Relaxed structures from a DFT study of interstitial Ni at the As core of the Lomer edge dislocation in GaAs (F-43m)

They can include metastable forms and reference structures, such as a clean host or a free molecule. Learned potentials proposed many of the starting structures, and made any amorphous part.

The defect in the dipole's cell (As280Ga280Ni, charge -1, net moment 1 μB), relaxed in r2SCAN:
561
Lattice="19.9079 -20.1493 -2.0116 19.9108 20.1493 1.9971 0 0 16.0337" pbc="T T T"
Ga 19.958 -17.998 -0.01
As 22.05 -16.563 -0.011
As 18.086 -16.5 -0.008
Ga 24.429 -12.289 -0.015
Ga 20.443 -12.247 -0.01
Ga 16.543 -12.147 -0.007
Ga 12.63 -11.986 -0.006
As 26.504 -10.895 -0.019
As 18.529 -10.758 -0.008
As 22.454 -10.812 -0.012
As 10.615 -10.679 -0.005
As 14.636 -10.683 -0.007
Ga 8.634 -6.679 -0.004
Ga 12.597 -6.678 -0.006
Ga 16.496 -6.567 -0.007
Ga 20.367 -6.477 -0.008
Ga 24.383 -6.461 -0.005
Ga 28.472 -6.364 0.013
Ga 32.583 -6.374 -0.006
As 10.615 -5.365 -0.004
As 6.73 -5.227 -0.004
As 14.502 -5.227 -0.006
As 18.351 -5.039 -0.007
As 22.313 -5.025 -0.006
As 26.353 -4.959 0.011
As 34.708 -4.978 -0.015
As 30.539 -4.837 0.016
Ga 9.399 -1.239 -0.005
Ga 11.832 -1.24 -0.004
Ga 5.559 -0.822 -0.003
Ga 15.671 -0.822 -0.007
Ga 1.553 -0.739 -0.002
Ga 19.681 -0.739 -0.008
Ga 23.717 -0.692 -0.004
Ga 27.824 -0.651 0.043
Ga 37.342 -0.692 -0.02
Ga 33.284 -0.615 -0.029
As 19.571 -19.398 1.995
Ga 18.301 -15.088 1.997
Ga 22.26 -15.141 1.994
As 20.335 -13.667 1.996
As 24.346 -13.739 1.992
As 16.474 -13.524 1.997
Ga 18.527 -9.364 1.996
Ga 22.451 -9.369 1.992
Ga 26.487 -9.414 1.984
Ga 10.615 -9.337 2
Ga 14.624 -9.338 1.998
As 8.607 -8.021 2.001
As 12.622 -8.02 1.999
As 16.574 -7.937 1.998
As 20.465 -7.903 1.995
As 24.457 -7.938 1.99
As 28.492 -7.909 1.982
Ga 10.615 -4.032 2
Ga 6.848 -3.866 2.001
Ga 14.382 -3.866 1.999
Ga 18.145 -3.626 1.997
Ga 22.098 -3.595 1.999
Ga 26.16 -3.508 2.028
Ga 34.902 -3.519 1.982
Ga 30.742 -3.41 2.046
As 8.792 -2.514 1.999
As 12.437 -2.515 2
As 5.129 -2.214 2.002
As 16.099 -2.213 1.998
As 20.024 -2.143 1.999
As 24.008 -2.109 2.004
As 37.038 -2.112 1.987
As 32.939 -2.01 1.983
Ga 8.186 1.912 2.001
Ga 13.04 1.912 1.998
Ga 4.061 2.102 2.002
Ga 17.163 2.103 1.995
Ga 21.169 2.155 1.992
Ga 35.943 2.216 1.99
Ga 25.069 2.255 1.967
Ga 28.785 2.681 2.001
Ga 32.251 2.661 2.002
As 10.613 3.109 1.999
As 6.245 3.47 2
As 14.98 3.471 1.997
As 19.079 3.59 1.996
As 23.024 3.673 1.986
As 26.76 3.935 1.991
As 34.275 3.92 1.995
As 30.526 4.271 1.992
Ga 8.6 7.719 1.999
Ga 12.631 7.718 1.998
Ga 16.709 7.862 1.996
Ga 20.695 7.907 1.994
Ga 24.595 8.005 1.993
Ga 28.511 8.163 1.993
As 10.617 9.243 1.998
As 14.634 9.256 1.994
As 18.684 9.34 1.995
As 22.609 9.394 1.994
As 26.504 9.466 1.993
Ga 24.647 13.582 1.994
Ga 16.771 13.677 1.996
Ga 20.779 13.671 1.996
As 18.832 15.122 1.997
As 22.792 15.11 1.996
As 28.099 -1.981 2.146
Ga 19.958 -17.998 4.001
As 22.05 -16.563 3.999
As 18.086 -16.5 4.001
Ga 24.429 -12.288 3.998
Ga 20.443 -12.246 4.001
Ga 16.543 -12.147 4.002
Ga 12.629 -11.986 4.004
As 26.504 -10.893 3.997
As 18.529 -10.758 4.001
As 22.453 -10.811 4
As 10.615 -10.679 4.004
As 14.635 -10.683 4.003
Ga 8.635 -6.68 4.005
Ga 12.596 -6.679 4.003
Ga 16.492 -6.568 4.003
Ga 20.358 -6.48 4
Ga 24.361 -6.486 3.999
Ga 28.429 -6.45 3.997
Ga 32.668 -6.427 3.997
As 10.615 -5.364 4.004
As 6.731 -5.227 4.005
As 14.499 -5.227 4.003
As 18.346 -5.039 4.002
As 22.303 -5.032 4
As 26.329 -5.005 4
As 30.53 -5.044 3.997
As 34.735 -4.968 3.995
Ni 29.496 -2.911 3.994
Ga 9.397 -1.24 4.004
Ga 11.829 -1.24 4.004
Ga 5.56 -0.822 4.006
Ga 15.661 -0.821 4.002
Ga 1.555 -0.738 4.008
Ga 19.656 -0.735 4.001
Ga 23.663 -0.684 4.001
Ga 37.346 -0.691 3.993
Ga 33.281 -0.617 3.996
Ga 27.575 -0.479 3.997
As 7.753 0.531 4.005
As 13.47 0.532 4.003
As 3.688 0.699 4.007
As 17.529 0.702 4.001
As 21.539 0.76 4.001
As 35.458 0.833 3.995
As 25.469 0.927 3.999
As 29.242 1.341 3.999
As 31.746 1.307 3.995
Ga 10.614 4.635 4.004
Ga 6.404 4.912 4.005
Ga 14.823 4.912 4.002
Ga 18.874 5.011 4.002
Ga 22.83 5.073 4
Ga 26.673 5.303 3.999
Ga 34.371 5.297 3.995
Ga 30.525 5.568 3.997
As 8.581 6.214 4.004
As 12.647 6.215 4.003
As 16.788 6.412 4.002
As 20.796 6.489 4.001
As 24.66 6.632 4
As 28.514 6.83 3.998
As 32.534 6.83 3.996
Ga 10.617 10.742 4.006
Ga 14.65 10.739 3.997
Ga 18.688 10.782 4.001
Ga 22.614 10.786 4
Ga 26.517 10.811 3.999
As 16.682 12.216 4.001
As 20.675 12.247 4
As 24.567 12.213 3.999
As 12.648 12.253 3.995
Ga 22.995 16.523 4
Ga 19.043 16.552 4.001
As 21.114 18.005 4
As 28.099 -1.98 5.849
Ga 30.739 -3.407 5.947
As 19.569 -19.399 6.006
Ga 18.301 -15.088 6.006
Ga 22.26 -15.141 6.004
As 20.335 -13.667 6.006
As 24.346 -13.739 6.004
As 16.473 -13.526 6.005
Ga 18.527 -9.364 6.006
Ga 22.451 -9.369 6.007
Ga 26.488 -9.414 6.01
Ga 10.615 -9.338 6.009
Ga 14.624 -9.339 6.008
As 8.608 -8.021 6.01
As 12.622 -8.02 6.008
As 16.574 -7.937 6.007
As 20.465 -7.903 6.006
As 24.457 -7.937 6.007
As 28.492 -7.908 6.013
Ga 10.615 -4.031 6.008
Ga 6.848 -3.866 6.01
Ga 14.382 -3.866 6.008
Ga 18.145 -3.626 6.006
Ga 22.098 -3.595 6
Ga 26.161 -3.507 5.971
Ga 34.901 -3.518 6.008
As 8.792 -2.513 6.009
As 12.437 -2.514 6.009
As 5.129 -2.213 6.011
As 16.099 -2.212 6.006
As 20.024 -2.142 6.003
As 24.008 -2.109 5.998
As 37.038 -2.111 5.999
As 32.939 -2.009 6.01
Ga 8.186 1.911 6.01
Ga 13.04 1.912 6.008
Ga 4.061 2.102 6.012
Ga 17.163 2.103 6.007
Ga 21.169 2.155 6.01
Ga 35.943 2.216 6
Ga 25.069 2.256 6.032
Ga 28.785 2.682 5.997
Ga 32.251 2.66 5.988
As 10.613 3.109 6.009
As 6.245 3.47 6.01
As 14.98 3.471 6.008
As 19.079 3.59 6.008
As 23.025 3.674 6.015
As 26.76 3.936 6.007
As 34.275 3.92 5.996
As 30.526 4.271 6.002
Ga 8.598 7.717 6.009
Ga 12.633 7.717 6.009
Ga 16.708 7.863 6.008
Ga 20.695 7.907 6.007
Ga 24.595 8.005 6.006
Ga 28.511 8.164 6.003
As 10.616 9.238 6.009
As 14.633 9.259 6.009
As 18.684 9.34 6.007
As 22.61 9.394 6.005
As 26.504 9.466 6.004
Ga 24.65 13.581 6.004
Ga 16.785 13.672 6.007
Ga 20.784 13.669 6.006
As 18.841 15.121 6.006
As 22.796 15.11 6.004
Ga 19.958 -17.999 8.01
As 22.051 -16.563 8.009
As 18.089 -16.499 8.011
Ga 24.429 -12.288 8.011
Ga 20.444 -12.246 8.011
Ga 16.542 -12.148 8.01
Ga 12.629 -11.988 8.014
As 26.505 -10.894 8.014
As 18.529 -10.759 8.01
As 22.454 -10.812 8.011
As 10.616 -10.68 8.014
As 14.635 -10.684 8.013
Ga 8.635 -6.678 8.014
Ga 12.598 -6.678 8.012
Ga 16.497 -6.567 8.011
Ga 20.367 -6.477 8.009
Ga 24.383 -6.461 8.002
Ga 28.473 -6.364 7.982
Ga 32.582 -6.374 7.999
As 10.616 -5.364 8.013
As 6.73 -5.226 8.014
As 14.502 -5.227 8.012
As 18.352 -5.038 8.009
As 22.313 -5.025 8.005
As 26.353 -4.959 7.988
As 34.708 -4.977 8.004
As 30.538 -4.837 7.978
Ga 9.399 -1.239 8.013
Ga 11.832 -1.24 8.013
Ga 5.56 -0.821 8.015
Ga 15.672 -0.821 8.011
Ga 1.553 -0.738 8.018
Ga 19.681 -0.738 8.009
Ga 23.718 -0.692 8.006
Ga 27.824 -0.651 7.953
Ga 37.342 -0.692 8.007
Ga 33.284 -0.614 8.021
As 7.754 0.531 8.015
As 13.476 0.531 8.012
As 3.687 0.698 8.017
As 17.544 0.699 8.01
As 21.573 0.751 8.009
As 25.61 0.824 7.992
As 35.461 0.836 8.007
As 29.282 1.324 7.992
As 31.774 1.325 7.996
Ga 10.615 4.635 8.014
Ga 6.404 4.912 8.015
Ga 14.824 4.912 8.013
Ga 18.876 5.011 8.014
Ga 22.829 5.073 8.021
Ga 26.678 5.303 8.011
Ga 34.369 5.294 8.001
Ga 30.527 5.567 8.007
As 8.582 6.214 8.015
As 12.648 6.214 8.014
As 16.79 6.412 8.014
As 20.797 6.49 8.015
As 24.662 6.63 8.011
As 28.518 6.831 8.008
As 32.535 6.83 8.006
Ga 10.617 10.742 8.012
Ga 14.65 10.74 8.02
Ga 18.689 10.782 8.012
Ga 22.614 10.786 8.011
Ga 26.517 10.811 8.009
As 16.682 12.216 8.014
As 20.675 12.247 8.011
As 24.567 12.213 8.008
As 12.648 12.254 8.022
Ga 22.995 16.524 8.009
Ga 19.043 16.553 8.011
As 21.114 18.006 8.01
As 19.563 -19.402 10.012
Ga 18.303 -15.086 10.015
Ga 22.262 -15.14 10.014
As 20.337 -13.665 10.015
As 24.348 -13.738 10.015
As 16.474 -13.524 10.015
Ga 18.53 -9.363 10.014
Ga 22.46 -9.36 10.012
Ga 26.505 -9.386 10.006
Ga 30.523 -9.39 10.006
Ga 10.617 -9.336 10.017
Ga 14.627 -9.337 10.015
As 8.608 -8.02 10.018
As 12.624 -8.019 10.016
As 16.577 -7.936 10.015
As 20.469 -7.901 10.013
As 24.467 -7.921 10.009
As 28.512 -7.861 10
Ga 10.616 -4.031 10.017
Ga 6.847 -3.865 10.018
Ga 14.387 -3.865 10.016
Ga 18.16 -3.625 10.014
Ga 22.13 -3.593 10.01
Ga 26.224 -3.516 10.004
Ga 34.837 -3.517 10.008
Ga 30.533 -3.356 10.002
As 8.793 -2.513 10.017
As 12.44 -2.515 10.017
As 5.125 -2.214 10.019
As 16.109 -2.214 10.015
As 20.045 -2.145 10.013
As 24.056 -2.114 10.009
As 37.002 -2.116 10.006
As 28.222 -2.02 9.991
As 32.844 -2.016 10.01
Ga 8.187 1.912 10.019
Ga 13.046 1.911 10.017
Ga 4.061 2.102 10.021
Ga 17.173 2.101 10.015
Ga 21.186 2.149 10.015
Ga 25.118 2.2 10.005
Ga 35.947 2.216 10.011
Ga 28.79 2.656 10.006
Ga 32.26 2.664 10.003
As 10.616 3.109 10.018
As 6.246 3.47 10.02
As 14.987 3.469 10.017
As 19.091 3.586 10.016
As 23.06 3.644 10.012
As 26.77 3.92 10.009
As 34.282 3.923 10.007
As 30.522 4.259 10.006
Ga 8.6 7.719 10.019
Ga 12.631 7.718 10.019
Ga 16.71 7.862 10.02
Ga 20.695 7.907 10.019
Ga 24.598 8.004 10.016
Ga 28.513 8.162 10.013
As 10.617 9.243 10.02
As 14.634 9.256 10.023
As 18.685 9.34 10.018
As 22.611 9.393 10.015
As 26.506 9.466 10.013
Ga 24.648 13.583 10.012
Ga 16.771 13.679 10.018
Ga 20.779 13.672 10.015
As 18.832 15.122 10.015
As 22.792 15.111 10.013
Ga 19.957 -18 12.015
As 22.05 -16.565 12.015
As 18.088 -16.5 12.016
Ga 24.437 -12.278 12.015
Ga 20.447 -12.243 12.018
Ga 16.544 -12.148 12.019
Ga 12.63 -11.988 12.018
As 26.514 -10.875 12.014
As 18.53 -10.758 12.018
As 22.458 -10.805 12.017
As 10.616 -10.68 12.02
As 14.636 -10.684 12.018
Ga 8.635 -6.678 12.022
Ga 12.599 -6.677 12.02
Ga 16.499 -6.566 12.019
Ga 20.371 -6.474 12.017
Ga 24.386 -6.46 12.015
Ga 28.479 -6.374 12.014
Ga 32.575 -6.378 12.013
As 10.616 -5.364 12.021
As 6.729 -5.226 12.022
As 14.504 -5.226 12.02
As 18.355 -5.038 12.018
As 22.319 -5.024 12.016
As 26.362 -4.968 12.016
As 34.695 -4.975 12.012
As 30.53 -4.857 12.013
Ga 9.4 -1.239 12.021
Ga 11.834 -1.24 12.021
Ga 5.558 -0.822 12.023
Ga 15.676 -0.822 12.019
Ga 1.548 -0.74 12.025
Ga 19.689 -0.74 12.018
Ga 23.727 -0.699 12.018
Ga 37.331 -0.695 12.01
Ga 27.802 -0.632 12.015
Ga 33.259 -0.623 12.013
As 7.753 0.529 12.022
As 13.479 0.529 12.02
As 3.684 0.697 12.025
As 17.55 0.697 12.018
As 21.582 0.747 12.018
As 25.613 0.825 12.016
As 35.448 0.83 12.011
As 29.283 1.326 12.016
As 31.773 1.331 12.012
Ga 10.616 4.636 12.023
Ga 6.406 4.913 12.024
Ga 14.826 4.912 12.021
Ga 18.881 5.008 12.021
Ga 22.844 5.054 12.017
Ga 26.68 5.29 12.016
Ga 34.371 5.295 12.012
Ga 30.523 5.555 12.014
As 8.584 6.217 12.024
As 12.649 6.216 12.023
As 16.793 6.41 12.023
As 20.809 6.48 12.018
As 24.667 6.623 12.017
As 28.517 6.824 12.015
As 32.531 6.824 12.013
Ga 14.64 10.756 12.02
Ga 18.684 10.787 12.02
Ga 22.613 10.789 12.017
Ga 26.517 10.813 12.016
As 16.678 12.221 12.021
As 20.673 12.249 12.018
As 24.566 12.214 12.016
As 12.635 12.277 12.017
Ga 22.986 16.524 12.017
Ga 19.019 16.555 12.019
As 21.101 18.004 12.018
As 19.569 -19.4 14.019
Ga 18.301 -15.089 14.021
Ga 22.261 -15.14 14.017
As 20.335 -13.667 14.02
As 24.347 -13.738 14.015
As 16.473 -13.526 14.023
Ga 18.53 -9.363 14.022
Ga 22.46 -9.36 14.021
Ga 26.505 -9.386 14.022
Ga 30.524 -9.39 14.021
Ga 10.616 -9.338 14.024
Ga 14.626 -9.338 14.022
As 8.608 -8.021 14.025
As 12.623 -8.02 14.024
As 16.576 -7.937 14.023
As 20.47 -7.9 14.021
As 24.467 -7.921 14.022
As 28.512 -7.861 14.029
Ga 10.616 -4.031 14.025
Ga 6.847 -3.865 14.026
Ga 14.387 -3.865 14.024
Ga 18.159 -3.625 14.023
Ga 22.129 -3.593 14.023
Ga 26.224 -3.516 14.029
Ga 34.837 -3.517 14.015
Ga 30.533 -3.356 14.025
As 8.793 -2.513 14.025
As 12.44 -2.515 14.025
As 5.125 -2.214 14.027
As 16.109 -2.214 14.023
As 20.045 -2.145 14.023
As 24.055 -2.115 14.026
As 37.002 -2.116 14.014
As 28.221 -2.02 14.038
As 32.844 -2.016 14.016
Ga 8.187 1.911 14.026
Ga 13.046 1.91 14.024
Ga 4.061 2.101 14.028
Ga 17.173 2.1 14.021
Ga 21.186 2.148 14.021
Ga 25.118 2.2 14.028
Ga 35.946 2.215 14.012
Ga 28.79 2.655 14.026
Ga 32.26 2.664 14.021
As 10.616 3.107 14.025
As 6.246 3.469 14.027
As 14.987 3.468 14.024
As 19.092 3.584 14.023
As 23.06 3.643 14.022
As 26.77 3.919 14.023
As 34.282 3.923 14.017
As 30.523 4.259 14.022
Ga 8.601 7.727 14.026
Ga 12.629 7.726 14.025
Ga 16.705 7.868 14.023
Ga 20.695 7.906 14.017
Ga 24.597 8.004 14.018
Ga 28.513 8.162 14.016
As 10.615 9.254 14.025
As 14.629 9.268 14.025
As 18.684 9.34 14.021
As 22.61 9.393 14.019
As 26.506 9.466 14.018
Ga 24.646 13.584 14.02
Ga 16.763 13.684 14.024
Ga 20.775 13.674 14.022
As 18.827 15.123 14.023
As 22.789 15.111 14.021
As 7.754 0.53 16.03
As 13.476 0.53 16.028
As 3.687 0.698 16.032
As 17.544 0.698 16.026
As 21.573 0.75 16.027
As 25.61 0.824 16.04
As 35.46 0.835 16.016
As 29.283 1.324 16.04
As 31.775 1.325 16.028
Ga 10.614 4.636 16.027
Ga 6.406 4.913 16.03
Ga 14.823 4.913 16.026
Ga 18.875 5.01 16.024
Ga 22.829 5.072 16.013
Ga 26.678 5.303 16.02
Ga 34.369 5.293 16.023
Ga 30.527 5.567 16.021
As 8.583 6.217 16.027
As 12.646 6.216 16.026
As 16.789 6.411 16.025
As 20.797 6.489 16.02
As 24.662 6.629 16.021
As 28.518 6.831 16.021
As 32.535 6.83 16.02
Ga 14.64 10.756 16.03
Ga 18.686 10.784 16.025
Ga 22.613 10.787 16.023
Ga 26.517 10.811 16.023
As 16.679 12.22 16.026
As 20.673 12.248 16.025
As 24.566 12.213 16.023
As 12.635 12.277 16.033
Ga 22.986 16.524 16.025
Ga 19.019 16.555 16.027
As 21.101 18.004 16.026
